DFT results

Calculations on a loss peak (mostly the O-H stretch of OH bonded to Hf) in the infrared difference spectrum (after less before, reacting groups only, field normal to the surface, 20 cm-1 line width) of the step O-H* + MoO2Cl2 → O-MoO2Cl* + HCl on hydroxylated monoclinic HfO2(-111), with 2.3 terminal OH and 2.3 bridging OH per nm² (1.3 nm² cell) with r2SCAN+rVV10 (remark: not checked against measurements; the product may have lower forms) yield an infrared (IR) absorption intensity lost per simulation cell, as for one line of the same height of 13 km/mol.
With r2SCAN+rVV10, we obtain for a loss peak (mostly the O-H stretch of OH bonded to Si; the lower in wavenumber of 2 such) in the infrared difference spectrum (after less before, reacting groups only, field normal to the surface, 20 cm-1 line width) of the step O-H* + SiCl4 → O-SiCl3* + HCl on amorphous SiO2 with 4.1 OH per nm² (1.5 nm² cell) (remark: not checked against measurements; one small patch, and a learned potential made the glass; the product may have lower forms) an infrared (IR) absorption intensity lost per simulation cell, as for one line of the same height of 5.3 km/mol.
With r2SCAN+rVV10, we obtain for a loss peak (mostly the symmetric C-H stretch of CH3 bonded to Si) in the infrared difference spectrum (after less before, reacting groups only, field normal to the surface, 20 cm-1 line width) of the step SiH2CH3* → SiH* + CH4(g) (at two bonded surface atoms (Si-SiH2CH3 and Si-H)) on otherwise hydrogen-covered silicon (110) face (cell area 1.3 nm²) (remark: not checked against measurements; this method's intensities are noisy on Si and Ge, and weak ones by twofold or more; the product may have lower forms) an infrared (IR) absorption intensity lost per simulation cell, as for one line of the same height of 4.2 km/mol.
Calculations on a loss peak (mostly the O-H stretch of OH bonded to two Al) in the infrared difference spectrum (after less before, reacting groups only, field normal to the surface, 20 cm-1 line width) of the step O-H* + Hf(MeCp)2Me(OMe) → O-Hf(MeCp)2(OMe)* + CH4 on hydroxylated α-Al2O3(0001), with 15.3 bridging OH per nm² (1.4 nm² cell) with r2SCAN+rVV10 (remark: not checked against measurements; the product may have lower forms) yield an infrared (IR) absorption intensity lost per simulation cell, as for one line of the same height of 25 km/mol.